{"compound": "amorphous InGaZnO₄ surface with OH at an areal density of 6.9 nm⁻²", "system": "surface O atom (bonded to H, Ga and Zn, and to Mo of the adsorbate; 0.3 Å below the adsorbate-free surface's top heavy atom) beside intact adsorbed MoO2Cl2, coverage 0.86 per nm²", "method": "PBEsol ΔSCF on r2SCAN+rVV10 geometries", "remark": "its lab check passed, but had no case like this; one small patch, and a learned potential made the glass; the surface is metastable, as it has a lower form; partly dissociated, with a bond stretched by over 18%; at best metastable, as a reacted form is lower; a bond of the surface opens", "O 1s binding energy (referenced to the vacuum level of the adsorbate-free surface, calibrated to one measured line) [eV]": 536.81, "ΔEB(O 1s) relative to the substrate line [eV]": 2.16}